Task: estimate the ωB97X-D3(BJ) result for gaseous CoCp(CO)(N2)⁺ (doublet, cation of: carbonyl(cyclopentadienyl)(dinitrogen)cobalt).
Answer: spin population (Hirshfeld) of coordinated CO 0.01 and Hirshfeld spin population on the dinitrogen ligand 0.01

Task: estimate the ωB97X-D3(BJ) result for gaseous IrCp(CO)(py)⁺ (doublet, cation of: carbonyl(cyclopentadienyl)(pyridine)iridium).
Answer: spin population (Hirshfeld) of coordinated CO 0.11 and Hirshfeld spin population on the pyridine ligand 0.06

Task: estimate the ωB97X-D3(BJ) result for gaseous RhCp(CO)(CNMe)⁺ (doublet, cation of: carbonyl(cyclopentadienyl)(methyl isocyanide)rhodium).
Answer: spin population (Hirshfeld) of coordinated CO 0.06 and Hirshfeld spin population on the methyl isocyanide ligand 0.05